Calculated properties

formula; space group; measured; theory; remark; result
Fe2Y3Zn; No. 123; -; GGA-PBEsol; doubtful: it relaxed to a cell whose proportions differ from the given one's by over 8%; "C13 50.33 GPa; C33 106.3 GPa; C44 28.21 GPa; largest atomic spin magnetic moment 1.775 μB; νH 0.315; polycrystalline P-wave velocity 4.113 km/s"
Fe2MnTi3; No. 123; -; GGA-PBEsol; -; "C13 109.2 GPa; C33 394.0 GPa; C44 66.64 GPa; largest atomic spin magnetic moment 0.450 μB; νH 0.308; polycrystalline P-wave velocity 6.838 km/s"
O4PtTi; No. 109; -; GGA-PBEsol; -; "C13 204.8 GPa; C33 411.2 GPa; C44 96.52 GPa; νH 0.350; polycrystalline P-wave velocity 6.629 km/s; transverse sound velocity vt of the polycrystalline aggregate 3.180 km/s"
Co2FeNNi; No. 123; -; HSE; -; "C13 70.92 GPa; C33 379.4 GPa; C44 59.75 GPa; largest atomic spin magnetic moment 3.216 μB; νH 0.308; polycrystalline P-wave velocity 6.152 km/s"
IrRbTe2; No. 194; -; GGA-PBEsol; -; "C13 27.67 GPa; C33 52.67 GPa; C44 19.91 GPa; νH 0.278; polycrystalline P-wave velocity 3.252 km/s; transverse sound velocity vt of the polycrystalline aggregate 1.803 km/s"
Cs3ReO4; I-42m; -; LDA; -; "C13 26.90 GPa; C33 32.24 GPa; C44 12.58 GPa; νH 0.340; polycrystalline P-wave velocity 2.933 km/s; transverse sound velocity vt of the polycrystalline aggregate 1.444 km/s"
CaTiTeO6; P312; -; GGA-PBEsol; -; "C13 56.31 GPa; C33 113.2 GPa; C44 42.94 GPa; νH 0.296; polycrystalline P-wave velocity 6.197 km/s; transverse sound velocity vt of the polycrystalline aggregate 3.336 km/s"
ZnHfN2; R-3m; -; GGA-PBEsol; -; "C13 105.5 GPa; C33 330.4 GPa; C44 22.32 GPa; νH 0.378"
Cu3VO3Te; R3m; -; LDA+U; -; "C13 33.29 GPa; C33 32.80 GPa; C44 27.02 GPa; νH 0.305; polycrystalline P-wave velocity 3.457 km/s; transverse sound velocity vt of the polycrystalline aggregate 1.832 km/s"
HfZr2Cu; P4/mmm; -; LDA; -; "C13 104.8 GPa; C33 164.5 GPa; C44 68.49 GPa; νH 0.323; polycrystalline P-wave velocity 4.500 km/s; transverse sound velocity vt of the polycrystalline aggregate 2.300 km/s"
GaPTe2; R-3m; -; GGA-PBEsol; -; "C13 40.50 GPa; C33 74.36 GPa; C44 56.08 GPa; νH 0.232; polycrystalline P-wave velocity 3.963 km/s; transverse sound velocity vt of the polycrystalline aggregate 2.341 km/s"
CrRuTaV; No. 99; -; GGA-PBEsol; -; "C13 165.5 GPa; C33 462.7 GPa; C44 74.14 GPa; νH 0.327; polycrystalline P-wave velocity 5.807 km/s; transverse sound velocity vt of the polycrystalline aggregate 2.947 km/s"
AlKS2; No. 119; -; GGA-PBEsol; -; "C13 21.82 GPa; C33 74.49 GPa; C44 21.11 GPa; νH 0.271; polycrystalline P-wave velocity 5.562 km/s; transverse sound velocity vt of the polycrystalline aggregate 3.120 km/s"
AuCV2; No. 166; -; GGA-PBEsol; -; "C13 139.8 GPa; C33 370.2 GPa; C44 97.50 GPa; unscreened plasma energy averaged over polarisation directions 4.277 eV; Drude ħω_p (ab-plane component) 4.625 eV; intraband plasma frequency ωp (E ∥ c) 3.479 eV"
MgNi2Ga; P4/mmm; -; GGA-PBEsol; -; "C13 111.1 GPa; C33 128.4 GPa; C44 92.98 GPa; unscreened plasma energy averaged over polarisation directions 6.428 eV; Drude ħω_p (ab-plane component) 6.571 eV; intraband plasma frequency ωp (E ∥ c) 6.133 eV"
GeS4Tl2Zn; No. 121; -; LDA; -; "C13 22.99 GPa; C33 121.1 GPa; C44 12.10 GPa; νH 0.322; polycrystalline P-wave velocity 3.208 km/s; transverse sound velocity vt of the polycrystalline aggregate 1.643 km/s"
In2N5Sc2Y; No. 166; -; GGA-PBEsol; -; "C13 97.50 GPa; C33 364.3 GPa; C44 105.8 GPa; νH 0.241; polycrystalline P-wave velocity 7.331 km/s; transverse sound velocity vt of the polycrystalline aggregate 4.284 km/s"
MgGa; P-6m2; -; GGA-PBEsol; -; "C13 41.41 GPa; C33 90.50 GPa; C44 18.30 GPa; νH 0.354; polycrystalline P-wave velocity 4.188 km/s; transverse sound velocity vt of the polycrystalline aggregate 1.988 km/s"
HfTi3Ge2C6; P3m1; -; GGA-PBEsol; -; "C13 106.9 GPa; C33 277.7 GPa; C44 29.37 GPa; νH 0.353; polycrystalline P-wave velocity 6.465 km/s; transverse sound velocity vt of the polycrystalline aggregate 3.084 km/s"
ordered In0.6Al0.4P; No. 119; -; GGA-PBEsol; -; "C13 58.43 GPa; C33 104.6 GPa; C44 48.16 GPa; νH 0.288; Vickers hardness (empirical model) 5.560 GPa; polycrystalline P-wave velocity 5.595 km/s"
Li2NbSbO6; R-3; -; GGA-PBEsol; -; "C13 105.0 GPa; C33 265.9 GPa; C44 116.4 GPa; νH 0.225; polycrystalline P-wave velocity 7.405 km/s; transverse sound velocity vt of the polycrystalline aggregate 4.413 km/s"
AgHfMoTi; No. 99; -; GGA-PBEsol; -; "C13 112.7 GPa; C33 168.3 GPa; C44 43.16 GPa; νH 0.357; polycrystalline P-wave velocity 4.443 km/s; transverse sound velocity vt of the polycrystalline aggregate 2.094 km/s"
Ag2BGaS4; No. 82; -; GGA-PBEsol; -; "C13 73.00 GPa; C33 101.1 GPa; C44 19.34 GPa; νH 0.381; polycrystalline P-wave velocity 4.886 km/s; transverse sound velocity vt of the polycrystalline aggregate 2.142 km/s"
Al2CS; No. 115; -; GGA-PBEsol; -; "C13 82.48 GPa; C33 188.3 GPa; C44 83.38 GPa; νH 0.262; polycrystalline P-wave velocity 8.789 km/s; transverse sound velocity vt of the polycrystalline aggregate 4.994 km/s"
Cd3HgZn2Te6; P3m1; -; HISS+SOC; -; "C13 28.96 GPa; C33 82.61 GPa; C44 16.50 GPa; νH 0.319; polycrystalline P-wave velocity 3.398 km/s; transverse sound velocity vt of the polycrystalline aggregate 1.752 km/s"
Ba2Au; P-3m1; -; GGA-PBEsol; -; "C13 7.60 GPa; C33 17.21 GPa; C44 4.69 GPa; unscreened plasma energy averaged over polarisation directions 3.066 eV; Drude ħω_p (ab-plane component) 3.052 eV; intraband plasma frequency ωp (E ∥ c) 3.095 eV"
γ-TiAl; P4/mmm; TiAl (γ, P4/mmm): Poisson's ratio 0.238; GGA-PBEsol; -; "C13 91.55 GPa; C33 175.1 GPa; C44 120.3 GPa; νH 0.254; polycrystalline P-wave velocity 7.391 km/s; transverse sound velocity vt of the polycrystalline aggregate 4.246 km/s"
CrCu2Pd; P4/mmm; -; HSE; -; "C13 107.2 GPa; C33 150.3 GPa; C44 77.75 GPa; largest atomic spin magnetic moment 3.938 μB; νH 0.324; polycrystalline P-wave velocity 4.652 km/s"
CuLaNiZn; No. 160; -; GGA-PBEsol; -; "C13 52.46 GPa; C33 120.1 GPa; C44 23.12 GPa; unscreened plasma energy averaged over polarisation directions 4.500 eV; Drude ħω_p (ab-plane component) 5.035 eV; intraband plasma frequency ωp (E ∥ c) 3.170 eV"
Mg2O7Zn5; No. 160; -; GGA-PBEsol; -; "C13 90.58 GPa; C33 224.8 GPa; C44 35.17 GPa; νH 0.363; polycrystalline P-wave velocity 6.260 km/s; transverse sound velocity vt of the polycrystalline aggregate 2.904 km/s"
AlIn2N4Sc; No. 166; -; GGA-PBEsol; -; "C13 99.05 GPa; C33 409.0 GPa; C44 100.3 GPa; νH 0.259; polycrystalline P-wave velocity 7.348 km/s; transverse sound velocity vt of the polycrystalline aggregate 4.191 km/s"
LiAlSe2; P-3m1; -; GGA-PBEsol; -; "C13 18.22 GPa; C33 86.29 GPa; C44 23.77 GPa; νH 0.240; polycrystalline P-wave velocity 4.766 km/s; transverse sound velocity vt of the polycrystalline aggregate 2.787 km/s"